The B–S complex (B_Si–S_Si) in diamond cubic silicon (charge +1, C3v symmetry) was studied in DFT (r2SCAN), where its average B–Si bond length (3 bonds of the defect B, 64-site supercell, single k-point) equals 2.046 Å, its average S–Si bond length (3 bonds of the defect S, 64-site supercell, single k-point) equals 2.335 Å and its net integrated spin magnetization equals 0 μ_B.